When an Y_In center in cubic In2O3 (charge +1, spin 1/2, on the In site with 6 O at a mean 2.19 Å, about C2 symmetry, nucleus: In with 6 O at 2.16 to 2.24 Å, 2.24 Å from the atom with the most spin, mean of 2 alike) is calculated with DD-PBE0 on HSE06 geometries (remark: the isotropic part lacks core polarization), the isotropic ¹¹⁵In hyperfine coupling a is -51.6 MHz and the axial ¹¹⁵In hyperfine coupling b (A∥ = a + 2b) is -1.04 MHz.
When an O vacancy (charge +1; the missing O was bonded to 2 Ga and 1 Zn; nearest metals Ga at 1.7 Å, Ga at 1.7 Å, Zn at 2.2 Å, Zn at 2.7 Å and Zn at 3.6 Å) in a-GaZnO (Ga:Zn = 1:2) is calculated with HSE06 on r2SCAN geometries (remark: not checked against measurements; a learned potential made the glass; this form is never the stable one in HSE06), the standard deviation of the whole ESR pattern from In, Ga and H hyperfine splittings is 37.8 mT, the standard deviation of the whole ESR pattern from In, Ga and H hyperfine splittings (without the nucleus that adds most) is 15.4 mT and the participation ratio of the spin (as a share of a cell of about 160 atoms) is 0.059.
When bis(cyclopentadienyl)dimethylhafnium adsorbed on a full inhibitor layer of aniline (bound by aniline + OH* → C6H6N* + H2O; 4.2 per nm²), less one molecule per cell, on amorphous HfO2 with 6.7 OH per nm² (1.19 nm² cell) is calculated with optB88-vdW//r2SCAN+rVV10 (remark: not checked against measurements; one patch of a glass that a learned potential made), the molecular adsorption energy (negative if bound) is -0.97 eV.
We ran harmonic transition-state theory on optB88-vdW//rev-vdW-DF2 on the reaction SiFI3* → SiFI2* + I* on Si-terminated hexagonal MoSi2(10-11) (remark: the same calculation in rev-vdW-DF2 missed its lab check on barriers; an adsorbate has partly split; the surface itself rearranges) and found that its log10 of the backward rate constant in s⁻¹ (300 °C, per site at unit coverages) is -4.4.
When the reaction N-H* + MoCl5 → N-MoCl4* + HCl at a full inhibitor layer of 2,2,6,6-tetramethyl-3,5-heptanedione (enol) (bound by Hthd + NH2* → C11H19O2* + NH3; 1.7 per nm²), less one molecule per cell, on a-Si3N4 with 4.3 NH2/nm² and 4.3 NH/nm² (1.16 nm² cell, gas at 10 Pa) is calculated with transition-state theory on r2SCAN+rVV10 (remark: not checked against measurements; an unconfirmed saddle; its edge-sharing tetrahedra may be unusually reactive; one patch of a glass that a learned potential made; the reference layer relaxed to a lower form; the slab has a lower form; with estimated vibrations), the log10 of the reverse rate constant in s⁻¹ (400 °C) is 10.2 and the log10 of the reaction probability per collision (400 °C) is -0.3.
When bilayer α-In2Se3 (tetrahedral sides facing each other) sliding from AcBbA BcCaB to AcBbA CaAbC stacking (under a vertical pressure of 1 GPa, sites lettered from the bottom, anions in capitals) is calculated with r2SCAN+rVV10 (remark: not checked against measurements; a layer's own planes slip at some shifts, so it may keep its form only by symmetry), the lattice constant (fixed at the lone layer's) is 4.028 Å, the change in the electrostatic potential step (vacuum above minus below) is 5.3 mV, the switchable 2D polarization (half the magnitude of the change in the vertical dipole per area) is 0.024 pC/m and the peak interlayer shear stress is 490 MPa.
We ran r2SCAN+rVV10 on wurtzite-type AlN with yttrium substituted on 16.7% of the cation sites ((0001) film at +3% biaxial strain, one quasi-random Al40Y8N48 cell) and found that its mean Bader charge of Al is 2.48 e, its mean Bader charge of Y is 1.99 e and its mean Bader charge of N is -2.40 e.
We ran LAK on r2SCAN geometries on an O atom (bonded to 1 In and 2 Ga; 3.91 Å from the defect) at an O vacancy holding one H (charge +1; as H on metal; the missing O was bonded to 2 In and 1 Ga; nearest metals Ga at 1.5 Å, In at 2.2 Å, In at 2.7 Å, Ga at 3.5 Å and Ga at 3.6 Å) in amorphous InGaZnO4 (cooled at 270 K/ps) (remark: such values missed their lab check; a learned potential made the glass) and found that its quadrupole coupling C_Q of ¹⁷O is 3.73 MHz.
When the dissociation step *CCHCCO → *CCHC + *CO on the (10-15) facet of Ru is calculated with harmonic transition-state theory on r2SCAN+rVV10//rev-vdW-DF2 (remark: the same calculation in rev-vdW-DF2 missed its lab check on barriers), the log10 of the forward rate constant in s⁻¹ (200 °C) is 9.4, the log10 of the forward rate constant in s⁻¹ (300 °C) is 10.1, the log10 of the forward rate constant in s⁻¹ (400 °C) is 10.7 and the log10 of the backward rate constant in s⁻¹ (300 °C, per site at unit coverages) is 2.4.
We ran HSE06 hybrid DFT on Al on Sc's site in cubic Sc2O3 (Ia-3) (in its lowest form at each charge) (remark: the supercell may bias an open shell's anisotropy; not checked against measurements) and found that its lowest principal value of the elastic dipole (positive if it expands the crystal) (charge +1, Fermi level at the valence band top) is -8.6 eV, its middle principal value of the elastic dipole (positive if it expands the crystal) (charge +1, Fermi level at the valence band top) is -7.1 eV and its highest principal value of the elastic dipole (positive if it expands the crystal) (charge +1, Fermi level at the valence band top) is -4.7 eV.
We ran r2SCAN+rVV10 on a free-standing (110) slab of polar orthorhombic (Pca21) Hf0.5Zr0.5O2 with 8 cation layers (polar axis c, Hf and Zr in alternate planes, with 2 H2O taken up on each face per 37 Å² cell) (remark: not checked against measurements) and found that its surface stress along the cell's 5.06 Å edge (positive if tensile) is -1.08 N/m, its surface stress perpendicular to the cell's 5.06 Å edge (positive if tensile) is -0.91 N/m and its magnitude of the shear surface stress along the cell's 5.06 Å edge is 0.08 N/m.
We ran rev-vdW-DF2 on decomposition of adsorbed CH2CH(C)O to adsorbed CH2CHO and adsorbed atomic carbon on the Mo(321) surface (remark: not checked against measurements) and found that its reaction energy (each species adsorbed separately) is -0.14 eV.